Simulation summary

Q: What does DFT-HSE06 give for tetragonal As1 Ge1 Ni2 Y1 (I4mm) (on the lattice of YNi2GeP) (remark: without LO-TO splitting)?
A: The ω_max(Γ) is 293 cm⁻¹.

Q: What does DFT-r2SCAN give for B2AsN (P-4m2) (at 4 GPa)?
A: The relative volume change is -1.870 %.

Task: estimate the LAK result for monoclinic Bi1 Te2 (C2/m).
Answer: theoretical band gap 0.18 eV

Task: estimate the optB88-vdW result for monoclinic Bi4 Hf3 Y4 Zr1 (C2/m).
Answer: mean density of states in a window of roughly ±0.4 eV centred on E_F 0.969 states/eV per atom

Task: estimate the HISS result for CdSnPAs (I212121) (+2% biaxial strain in the (100) plane).
Answer: V/N 26.8 Å³/atom

Q: What does DFT-HSE06 give for monoclinic Au1 Ba2 In3 (Cm)?
A: The mean density of states in a window of roughly ±0.2 eV centred on E_F is 0.553 states/eV per atom.

Q: What does PET-OMat-S (machine-learned potential) give for tetragonal Bi1 Sb1 Sc2 Zr2 (I4mm) (on the lattice of Sc2Ti2BiSb) (remark: without LO-TO splitting)?
A: The ω_max(Γ) is 246 cm⁻¹.

Task: estimate the r2SCANh result for tetragonal Be1 Hg3 Te4 (I-42m).
Answer: theoretical direct gap E_g,dir 0.893 eV

Q: What does DFT-PBEsol give for orthorhombic Au1 Ca1 Si1 (Pmma)?
A: The ΔE_f is -0.61 eV atom⁻¹.

Task: estimate the vdW-DF2 result for orthorhombic Al1 As2 Ga1 (Pmm2).
Answer: theoretical direct gap E_g,dir 1.041 eV

Q: What does BEEF-vdW give for BaMgO2 (P3121)?
A: The theoretical direct gap E_g,dir is 3.438 eV.

Q: What does DFT-r2SCAN give for WTa2Al (P42/mmc)?
A: The ΔE_f is -0.13 eV atom⁻¹.

Task: estimate the DFT-r2SCAN result for Li2AlRhO4 (P2/m).
Answer: effective mass of electrons 1.07 m₀

Task: estimate the DFT-PBEsol result for RbNa2As (Fm-3m) (remark: without LO-TO splitting).
Answer: ω_max(Γ) 150 cm⁻¹

Q: What does DFT-HSE06 give for trigonal C2 Hf1 Mo3 N2 (P-3m1) (remark: doubtful: it includes the strain energy of another functional's geometry)?
A: The ΔE_f is -0.33 eV atom⁻¹.

Q: What does DFT-HSE06 give for cubic Au1 Ga1 Hf1 (F-43m)?
A: The theoretical band gap is 0.81 eV.

Q: What does DFT-PBEsol give for orthorhombic Al3 Co3 Li3 Nb2 V1 (Imm2)?
A: The ΔE_f is -0.32 eV atom⁻¹.

Q: What does MACE-MPA-0 (machine-learned potential) give for tetragonal Li1 Ni1 Si2 Y1 (I-4m2)?
A: The Voigt–Reuss–Hill shear modulus is 65.58 GPa, the Young's modulus (Voigt–Reuss–Hill average) is 161.0 GPa, the elastic modulus C11 is 166.8 GPa, the elastic modulus C12 is 43.79 GPa, the elastic modulus C13 is 74.61 GPa and the elastic modulus C33 is 173.2 GPa.

Q: What does DFT-r2SCAN give for RbNa3Te2 (P-3m1) (on the lattice of RbAg3Te2) (remark: without LO-TO splitting)?
A: The ω_max(Γ) is 352 cm⁻¹.

Q: What does DFT-r2SCAN give for monoclinic H1 In1 O1 Se1 (P2_1/m)?
A: The theoretical band gap is 1.31 eV.

As measured, unstrained ZnSe (F-43m) has a static permittivity of 9.2 (300 K).
Task: estimate the DFT-r2SCAN result for ZnSe (zinc(II) selenide) (+0.75% uniaxial strain along [110]).
Answer: static ε_r 9.5

Q: What does HSE12s give for VMo (Pm-3m)?
A: The theoretical band gap is 0.00 eV.

Q: What does MACE-MPA-0 (machine-learned potential) give for rhombohedral CsOsF6 (cesium hexafluoroosmate(V)) (R-3m) (+1.2% shear strain between [1-100] and [11-20])?
A: The lowest zone-centre optic mode frequency (negative when imaginary) is 33.53 cm⁻¹.

Q: What does mBEEF give for Sr2IrH5 (I4mm)?
A: The ΔE_f is -0.63 eV atom⁻¹.